DFT results

DFT-r2SCAN run on NbNi4Rh in F-43m finished: interband imaginary permittivity ε″ at 0.5 eV = 107, interband imaginary permittivity ε″ at 0.75 eV = 99, interband imaginary permittivity ε″ at 1 eV = 58, interband imaginary permittivity ε″ at 1.25 eV = 45, interband imaginary permittivity ε″ at 1.5 eV = 46, interband imaginary permittivity ε″ at 2 eV = 33
DFT-r2SCAN run on CHfTi in Pmmn finished: interband imaginary permittivity ε″ at 0.5 eV = 39, interband imaginary permittivity ε″ at 0.75 eV = 33, interband imaginary permittivity ε″ at 1 eV = 25, interband imaginary permittivity ε″ at 1.25 eV = 22, interband imaginary permittivity ε″ at 1.5 eV = 20, interband imaginary permittivity ε″ at 2 eV = 14
DFT-r2SCAN run on Al2V3W3 in R32 finished: interband imaginary permittivity ε″ at 0.5 eV = 79, interband imaginary permittivity ε″ at 0.75 eV = 56, interband imaginary permittivity ε″ at 1 eV = 45, interband imaginary permittivity ε″ at 1.25 eV = 39, interband imaginary permittivity ε″ at 1.5 eV = 36, interband imaginary permittivity ε″ at 2 eV = 30
DFT-r2SCAN run on Al6Co5Li in Cmmm finished: interband imaginary permittivity ε″ at 0.5 eV = 43, interband imaginary permittivity ε″ at 0.75 eV = 26, interband imaginary permittivity ε″ at 1 eV = 24, interband imaginary permittivity ε″ at 1.25 eV = 22, interband imaginary permittivity ε″ at 1.5 eV = 19, interband imaginary permittivity ε″ at 2 eV = 13
DFT-r2SCAN run on Bi2CaPd2 in P21/m finished: interband imaginary permittivity ε″ at 0.5 eV = 68, interband imaginary permittivity ε″ at 0.75 eV = 43, interband imaginary permittivity ε″ at 1 eV = 28, interband imaginary permittivity ε″ at 1.25 eV = 21, interband imaginary permittivity ε″ at 1.5 eV = 16, interband imaginary permittivity ε″ at 2 eV = 11
DFT-r2SCAN run on Co2Ti3W in P4/mmm finished: interband imaginary permittivity ε″ at 3 eV = 23, interband imaginary permittivity ε″ at 5 eV = 11
DFT-r2SCAN run on CuInY in P-62m finished: interband imaginary permittivity ε″ at 3 eV = 14, interband imaginary permittivity ε″ at 5 eV = 6.5
DFT-r2SCAN run on Ge2La6Ni in P-62m finished: interband imaginary permittivity ε″ at 3 eV = 13, interband imaginary permittivity ε″ at 5 eV = 5.8
DFT-r2SCAN run on LaMg6Sr5 in Immm finished: interband imaginary permittivity ε″ at 0.5 eV = 76, interband imaginary permittivity ε″ at 0.75 eV = 38, interband imaginary permittivity ε″ at 1 eV = 19, interband imaginary permittivity ε″ at 1.25 eV = 13, interband imaginary permittivity ε″ at 1.5 eV = 12, interband imaginary permittivity ε″ at 2 eV = 12
DFT-r2SCAN run on AuGa3Mg3Pt2 in P-62m finished: interband imaginary permittivity ε″ at 0.5 eV = 79, interband imaginary permittivity ε″ at 0.75 eV = 42, interband imaginary permittivity ε″ at 1 eV = 43, interband imaginary permittivity ε″ at 1.25 eV = 52, interband imaginary permittivity ε″ at 1.5 eV = 36, interband imaginary permittivity ε″ at 2 eV = 21
DFT-r2SCAN run on InMg6Zn6 in Immm finished: interband imaginary permittivity ε″ at 0.5 eV = 166, interband imaginary permittivity ε″ at 0.75 eV = 103, interband imaginary permittivity ε″ at 1 eV = 68, interband imaginary permittivity ε″ at 1.25 eV = 47, interband imaginary permittivity ε″ at 1.5 eV = 32, interband imaginary permittivity ε″ at 2 eV = 15
DFT-r2SCAN run on ScZn11 in I41/amd finished: interband imaginary permittivity ε″ at 3 eV = 24, interband imaginary permittivity ε″ at 5 eV = 3.9
DFT-r2SCAN run on CaHf3N6Zr2 in C2/m finished: interband imaginary permittivity ε″ at 0.5 eV = 46, interband imaginary permittivity ε″ at 0.75 eV = 41, interband imaginary permittivity ε″ at 1 eV = 67, interband imaginary permittivity ε″ at 1.25 eV = 26, interband imaginary permittivity ε″ at 1.5 eV = 14, interband imaginary permittivity ε″ at 2 eV = 4.8
DFT-r2SCAN run on TbAu2In in Fm-3m finished: interband imaginary permittivity ε″ at 3 eV = 6.1, interband imaginary permittivity ε″ at 5 eV = 6.5
DFT-r2SCAN run on CoGa2Al in Cmcm finished: interband imaginary permittivity ε″ at 0.5 eV = 37, interband imaginary permittivity ε″ at 0.75 eV = 38, interband imaginary permittivity ε″ at 1 eV = 19, interband imaginary permittivity ε″ at 1.25 eV = 29, interband imaginary permittivity ε″ at 1.5 eV = 20, interband imaginary permittivity ε″ at 2 eV = 28
DFT-r2SCAN run on Fe4Ni3V in Immm finished: interband imaginary permittivity ε″ at 3 eV = 19, interband imaginary permittivity ε″ at 5 eV = 6.4
r2SCAN+rVV10 run on BiTeU in P4/nmm finished: interband imaginary permittivity ε″ at 3 eV = 11, interband imaginary permittivity ε″ at 5 eV = 11
DFT-r2SCAN run on Cu6SrZn6 in Immm finished: interband imaginary permittivity ε″ at 0.5 eV = 128, interband imaginary permittivity ε″ at 0.75 eV = 86, interband imaginary permittivity ε″ at 1 eV = 59, interband imaginary permittivity ε″ at 1.25 eV = 30, interband imaginary permittivity ε″ at 1.5 eV = 18, interband imaginary permittivity ε″ at 2 eV = 9.7
DFT-r2SCAN run on AuCa3 in P21/m finished: interband imaginary permittivity ε″ at 0.5 eV = 73, interband imaginary permittivity ε″ at 0.75 eV = 39, interband imaginary permittivity ε″ at 1 eV = 28, interband imaginary permittivity ε″ at 1.25 eV = 19, interband imaginary permittivity ε″ at 1.5 eV = 12, interband imaginary permittivity ε″ at 2 eV = 7.6
DFT-r2SCAN run on CLa8NiRh2 in P2/m finished: interband imaginary permittivity ε″ at 0.5 eV = 57, interband imaginary permittivity ε″ at 0.75 eV = 41, interband imaginary permittivity ε″ at 1 eV = 37, interband imaginary permittivity ε″ at 1.25 eV = 28, interband imaginary permittivity ε″ at 1.5 eV = 22, interband imaginary permittivity ε″ at 2 eV = 16
DFT-r2SCAN run on Al3Fe4Mn in P4/mmm finished: interband imaginary permittivity ε″ at 0.5 eV = 68, interband imaginary permittivity ε″ at 0.75 eV = 55, interband imaginary permittivity ε″ at 1 eV = 41, interband imaginary permittivity ε″ at 1.25 eV = 33, interband imaginary permittivity ε″ at 1.5 eV = 26, interband imaginary permittivity ε″ at 2 eV = 23
DFT-r2SCAN run on AlCuMg3RhY3 in P-6 finished: interband imaginary permittivity ε″ at 0.5 eV = 89, interband imaginary permittivity ε″ at 0.75 eV = 59, interband imaginary permittivity ε″ at 1 eV = 30, interband imaginary permittivity ε″ at 1.25 eV = 29, interband imaginary permittivity ε″ at 1.5 eV = 26, interband imaginary permittivity ε″ at 2 eV = 18
DFT-r2SCAN run on MgPd8Sb2 in Immm finished: interband imaginary permittivity ε″ at 0.5 eV = 65, interband imaginary permittivity ε″ at 0.75 eV = 41, interband imaginary permittivity ε″ at 1 eV = 40, interband imaginary permittivity ε″ at 1.25 eV = 36, interband imaginary permittivity ε″ at 1.5 eV = 27, interband imaginary permittivity ε″ at 2 eV = 19
DFT-r2SCAN run on As2CoZr6 in P-62m finished: interband imaginary permittivity ε″ at 3 eV = 13, interband imaginary permittivity ε″ at 5 eV = 11